rev-vdW-DF2 gives atomic H adsorbed on Rh(111) precovered with 4.0 Cl per nm² (1.01 nm² cell) a q<sub>Bader</sub>(ads) of -0.14 e, a ΔΦ<sub>ads</sub> of 0.01 eV and a highest harmonic vibrational frequency of the adsorbate of 1123 cm⁻¹.
r²SCAN+rVV10 predicts that the removal of one surface atom as Al(g) on initially bare Al(110), after adsorbing 13.3 O per nm² (0.90 nm² cell) (remark: not checked against measurements; a rebuilt layer, which a real surface needn't reach; an upper bound) has a lowest-energy removal cost among the sites examined, any ligands taken off the surface of 4.59 eV.
ωB97M-V without VV10//ωB97X-D3(BJ) predicts that gaseous SiF2Cl2 (name: dichlorodifluorosilane) has a magnitude of the dipole moment of 0.70 D and an isotropic static electronic polarizability of 7.33 Å³.
ωB97X-D3(BJ) predicts that gaseous GaH⁺ (doublet, cation of: gallium monohydride) has a Ga-H internuclear distance of 1.642 Å.
PBEsol + non-self-consistent spin-orbit coupling on rescaled r²SCAN geometries gives a free-standing (0001) slab, 0.88 nm thick, of niobium disilicide (NbSi<sub>2</sub>) (P6<sub>2</sub>22) (thickness 4 ML, temperature 300 K, current direction [10-10]) (remark: not checked against measurements) a Sharvin conductance per unit width of 6.79 G₀/nm, a ballistic conductance per unit area of 0.602 ×10¹⁵ S/m², a per-area ballistic conductance ratio (G/A)/(G/A)_bulk of 1.72 and a CRTA conductivity divided by the bulk value at identical τ of 1.49.
rev-vdW-DF2 gives subsurface interstitial B under the Cu(111) surface (2.0 B atoms/nm², most stable site 2.15 to 4.3 Å deep) a frequency ν of the softest of the three localized B modes with the host held fixed of 579 cm⁻¹, a wavenumber ν̃ of the second highest of three localised boron vibrations in a static lattice of 586 cm⁻¹ and a vibrational wavenumber of B in the frozen host (highest of its three modes) of 633 cm⁻¹.
r²SCAN predicts that an In atom (bonded to 5 O; 3.14 Å from the defect) at an O vacancy holding one H (charge +1; as H on metal; the missing O was bonded to 2 In and 1 Zn; nearest metals In at 2.0 Å, Zn at 2.1 Å, In at 2.2 Å, In at 3.1 Å and Zn at 3.7 Å) in a-InZnO (In:Zn = 1:1) (remark: not checked against measurements; a learned potential made the glass; without the cell's charged background, about 0.2 eV higher per unit of positive charge; with the core hole its sign may differ) has a ΔE<sub>B</sub>(In 1s, initial state) with respect to the pristine-film In average of -0.08 eV and an initial-state chemical shift of the In 1s XPS binding energy from the same atom's defect-free value of 0.10 eV.
ωB97X-D3(BJ) predicts that the bimolecular gas-phase exchange TiBr<sub>4</sub> + Zn(C<sub>2</sub>H<sub>5</sub>)<sub>2</sub> → Ti(C<sub>2</sub>H<sub>5</sub>)Br<sub>3</sub> + Zn(C<sub>2</sub>H<sub>5</sub>)Br has an entropy of reaction at 298 K and 1 bar of 18.0 J/(mol K) and a zero-point vibrational energy contribution to the heat of reaction of -1.0 kJ/mol.
HSE predicts that Va<sub>Zn</sub> in indium gallium zinc oxide (InGaZnO<sub>4</sub>) (P2/m) (spin-1/2 centre with charge -1 and pseudo-Cs symmetry, Ga/Zn row-ordered structure) (remark: this charge is never the stable one) has an integrated spin density summed over all Ga sites of 0.00 electrons, an integrated spin density summed over all In sites of -0.02 electrons, an integrated spin density summed over all O sites of 1.02 electrons and an integrated spin density summed over all Zn sites of 0.00 electrons.
ωB97X-D3(BJ) gives the gas-phase protolysis NiCp2 + N2H4 → Ni(NH2NH)Cp + CpH an entropy of activation at 298 K and 1 bar (singlet pathway, from separated reactants) of -165.7 J/(mol K) and a vibrational zero-point component of Δ‡H on the singlet PES referenced to the separated reactants of -5.7 kJ/mol.
HISS + transition-state theory with a kT/h prefactor gives missing O atom near the interface of amorphous SiO<sub>2</sub> with amorphous InGaZnO<sub>4</sub>, atomistic model 2 (6.6 Å into the amorphous InGaZnO4 from interface 1, total charge +1, reaction: H in the O vacancy → the vacancy + H on a nearby anion) (remark: one path at one site in one model; not checked against measurements) a log10 of the zero-point-energy-corrected forward reaction frequency in Hz (s⁻¹) at 125 °C of -7.5 and a log10 of the zero-point-energy-corrected forward reaction frequency in Hz (s⁻¹) at 400 °C of 1.0.
HSE gives Y<sub>4</sub>Rh<sub>9</sub>Si<sub>5</sub> (yttrium rhodium silicide) (R-3m) (r2SCAN-optimized geometry) a Fermi velocity averaged over the Fermi surface of 5.21 ×10⁵ m/s.
r²SCAN + Landauer transport gives the Σ97 (5 5 12)[1-10] symmetric tilt grain boundary in bcc W (remark: this method missed its lab check) an ASR (area-specific resistance) of 1.18 fΩ m², an average reflection probability R of 50.0 % and a Landauer conductance per unit cross-sectional area of 0.4222 ×10¹⁵ S/m².
optB88-vdW//rev-vdW-DF2 predicts that the elementary step CH<sub>3</sub>N(CH<sub>2</sub>)CH<sub>2</sub>CN(CH<sub>3</sub>)CH<sub>3</sub>* + O* → CH<sub>3</sub>N(CH)CH<sub>2</sub>CN(CH<sub>3</sub>)CH<sub>3</sub>* + OH* on Ni(111) (remark: the same calculation in rev-vdW-DF2 missed its lab check) has an energy barrier measured from the isolated adsorbed reactants of 1.47 eV.
r²SCAN ΔSCF on r²SCAN+rVV10 geometries predicts that an F atom (bonded to Hf of the surface; F-surface Hf 2.03 Å) of reacted NF3 (split into NO (with O from the slab, with no bond to the surface) and 3 × F (on Hf)) on pristine monoclinic HfO<sub>2</sub>(-111) (surface concentration Γ = 0.76 nm⁻²) (remark: not checked against measurements; other products may be lower) has a ΔBE(F 1s) vs. F bonded to N in NF<sub>3</sub>(g) of -5.63 eV, an initial-state part of BE(F 1s) − BE(1s of N-bonded F in NF<sub>3</sub> gas) of -3.22 eV and a F 1s core-level shift minus its initial-state part, relative to F bonded to N in gas-phase NF<sub>3</sub> of -2.41 eV.
r²SCAN predicts that m-phase ZrO<sub>2</sub> (P21/c) with a cerium content of 6.25% of all cations (epitaxially strained to the (001) plane of the polar phase at +2% biaxial strain, in its own lowest-energy orientation, single Zr<sub>30</sub>Ce<sub>2</sub>O<sub>64</sub> SQS) (remark: not checked against measurements) has an ε<sub>r</sub>^S (static, mean) of 20.9, a low-frequency clamped dielectric constant normal to the film, long and twofold axes in-plane of 23.5, a mean optical dielectric constant of 4.95, an ε<sub>min</sub>^S (static, smallest principal value) of 17.8, a second-largest principal static permittivity at constant strain of 21.4 and a highest principal component of the static clamped-strain permittivity of 23.5.
GGA-PBEsol gives RuAl(110) / TaN(0001) (WC type, Ta-terminated) coincidence interface containing interstitial O (one solute atom per 1.51 nm², with TaN strained 1.6% and -0.5% to fit a 6:10 surface-cell match at 24.7° rotation) (remark: the same calculation in r2SCAN missed its lab check; an idealized interface, with no sites tried inside the TaN; the conductor would break within itself first) a solute-induced change in the work of separation per solute atom in the Rice-Wang model, solute on the TaN side after fracture (negative = embrittling) of -2.89 eV.
HSE06 on r²SCAN+rVV10 geometries predicts that antipolar orthorhombic Pbca ZrO<sub>2</sub> with a cerium cation fraction of 6.25% (stress-free, Zr<sub>30</sub>Ce<sub>2</sub>O<sub>64</sub> SQS supercell, one configuration) (remark: not checked against measurements) has a highest occupied state relative to that of the ferroelectric Pca2_1 phase (anion alignment) of -0.12 eV and a conduction band edge relative to that of the polar Pca21 phase, with levels aligned at the anions of 0.02 eV.
r²SCAN on r²SCAN+rVV10 geometries gives the reaction Si-O + HF → Si-F + H-O of one molecule with one Si-O bond in Si<sub>30</sub>B<sub>8</sub>O<sub>72</sub> model of borosilicate glass with four B for every 15 Si (single typical site: bond length 1.63 Å, Si under attack with 4 O neighbors, departing O with 2 Si neighbors and a bond angle of 124°) (remark: the same calculation in r2SCAN+rVV10 missed its lab check on reaction energies; the glass is a bond-switching model) an E(product) − E(empty glass) − E(free molecule) of -0.02 eV.
optB88-vdW on rev-vdW-DF2 geometries gives an ordered monolayer of the carboxylic acid C12H24O2 (R-COOH → RCOO* + ½ H2, R = undecyl) on adsorbate-free Ru(0001) surface (5.29 × 10¹⁴ molecules/cm², 1 per cell) (remark: not checked against measurements) a per-molecule reaction energy ΔE<sub>r</sub> (from the uncoated surface and gaseous reactant, ΔE<sub>r</sub> < 0 favorable) of -2.57 eV.
scalar-relativistic r²SCAN gives the Zn + Sn system (two neutral atoms in free space) (most stable electronic state found) an energy of the highest occupied orbital at an internuclear distance of 0.3 Å of -3.47 eV, an energy of the highest occupied orbital at an internuclear distance of 0.35 Å of -1.60 eV, an energy of the highest occupied orbital at an internuclear distance of 0.4 Å of -4.68 eV, an energy of the highest occupied orbital at an internuclear distance of 0.45 Å of -7.13 eV, an energy of the highest occupied orbital at an internuclear distance of 0.5 Å of -6.93 eV and an energy of the highest occupied orbital at an internuclear distance of 0.6 Å of -6.34 eV.
r²SCAN-D4//ωB97X-D3(BJ) predicts that the gas-phase ion-pair formation e⁻ + Si(O)Me → SiMe⁺ + O⁻ + e⁻ (remark: not checked against measurements) has a 0 K thermochemical limit for the reaction of 12.00 eV.
r²SCAN ΔSCF gives As<sub>Zn</sub> in zinc monoxide (ZnO) (charge +1, atom: Zn with 4 O at 1.94 to 2.12 Å, 3.2 Å from the defect) (remark: such values missed their lab check, which had only other elements) a Zn 2p core-level binding energy shift from the defect-free crystal of 0.84 eV, a Zn 2p initial-state CLS vs. defect-free bulk of 0.86 eV and a ΔE<sub>B</sub>(Zn 2p) due to final-state effects (vs. the pristine host) of -0.02 eV.
r²SCAN+rVV10 gives Y- and Ta-codoped o-HfO<sub>2</sub> (Pca2₁), Y at 6.25% and Ta at 6.25% of the cation sublattice ((001) thin film under -2% biaxial strain, one quasirandom Hf<sub>28</sub>Y<sub>2</sub>Ta<sub>2</sub>O<sub>64</sub> supercell) an effective CN of O of 3.4 and a mean bond length at O sites of 2.112 Å.
LDA gives the AbC/AcB structure of antiparallel (AP) bilayer HfS<sub>2</sub> (compressive normal stress of 2 GPa across the layers, letters run bottom to top, capital letters denote anions) (remark: not checked against measurements) an interlayer gap Δz between the interfacial atomic planes of 2.695 Å, a Δφ (electrostatic potential in vacuum, above minus below) of 72.2 mV, a frequency of the shearing vibration between rigid layers of 18.3 cm⁻¹, an interlayer breathing mode frequency in the rigid-layer approximation of 45.7 cm⁻¹ and a mean on-site electrostatic potential of the top layer with respect to that of the bottom layer of 53.7 mV.
ωB97M-V/SMD//B3LYP-D4 gives F⁻ attack on SiH(SiH<sub>3</sub>)<sub>2</sub>–H (molecular model of silicon) in water with rupture of the Si–H bond (2 additional explicit H₂O, etchant at 1 mol L⁻¹, associative reaction path) (remark: this method missed its lab check) a ΔG<sub>RC</sub> relative to isolated reactants (T = 25 °C) of 26.1 kJ/mol, a Gibbs free energy change at 25 °C from the separated reactants to transition state 1 (Si-F bond-forming step) of 48.5 kJ/mol, a Gibbs free energy of the intermediate (adduct) relative to the separated reactants at 25 °C of 39.2 kJ/mol, a G<sub>rel</sub> of the second TS (Si–H bond rupture with H transfer, 25 °C, zero at the isolated reactants) of 109.7 kJ/mol and a relative Gibbs energy of the post-reaction complex (25 °C, separated reactants as zero) of -19.3 kJ/mol.
PBE0-D3(BJ)//ωB97X-D3(BJ) gives the gas-phase dissociative electron attachment e⁻ + Sn(OMe) → Sn⁻ + OCH3 (remark: not checked against measurements) a 0 K thermochemical limit for the reaction of 1.74 eV.
HSE gives defect complex of an oxygen vacancy and an added fluorine atom near the a-Al<sub>2</sub>O<sub>3</sub>/a-InGaZn<sub>4</sub>O<sub>7</sub> heterointerface (1.0 angstroms inside the InGaZn<sub>4</sub>O<sub>7</sub> (amorphous) from interface 1) (remark: one site in one model; a lower structure may be missing; not checked against measurements) an E<sub>b</sub>(F) at E<sub>F</sub> = E<sub>V</sub> of a-InGaZn<sub>4</sub>O<sub>7</sub> (vs. free F atom, E<sub>b</sub> > 0 means bound) of 3.06 eV, an E<sub>b</sub>(F) at E<sub>F</sub> = midgap of a-InGaZn<sub>4</sub>O<sub>7</sub> (vs. free F atom, E<sub>b</sub> > 0 means bound) of 4.29 eV and a F binding energy with E<sub>F</sub> at the conduction band edge of a-InGaZn<sub>4</sub>O<sub>7</sub> (free-atom reference, positive = bound) of 5.53 eV.
B2GP-PLYP-D3(BJ)//ωB97X-D3(BJ) predicts that the gas-phase dissociative ionization e⁻ + ZrI2 → ZrI + I⁺ + 2 e⁻ (remark: not checked against measurements; includes a large, rough spin-orbit shift; a ground state's spin is unsure) has a 0 K thermochemical limit for the reaction of 14.31 eV.
r²SCAN+rVV10//rev-vdW-DF2 predicts that the step Ta(CH<sub>3</sub>)<sub>3</sub>Cl<sub>2</sub>* + H* → Ta(CH<sub>3</sub>)<sub>2</sub>Cl<sub>2</sub>* + CH<sub>4</sub>* on TaSi<sub>2</sub>(10-12) with Si termination (remark: the same calculation in rev-vdW-DF2 missed its lab check) has an energy barrier measured from the isolated adsorbed reactants of 0.98 eV.
LDA on PBEsol geometries gives random vacancies on the Ir sublattice of intermetallic Al<sub>3</sub>Ir (P6<sub>3</sub>/mmc) (c = 6.2/100 per lattice site, or 25% relative to Ir sites only) (remark: the perfect host distorts too; many defects may have changed form on relaxing) a N(E<sub>F</sub>) of 0.24 states/(eV atom).
dielectric-dependent range-separated hybrid r²SCAN predicts that Sn on Se's site in free-standing monolayer SnSe (puckered) (remark: such values missed their lab check) has a (0/−) defect level above the top of the valence band of 1.21 eV, a (0/−) defect level below the bottom of the conduction band of 0.98 eV, a defect level ε(0/-1) with respect to the vacuum level of -3.88 eV, a (−/2−) defect level above the top of the valence band of 1.66 eV, a (−/2−) defect level below the bottom of the conduction band of 0.53 eV and a defect level ε(-1/-2) with respect to the vacuum level of -3.42 eV.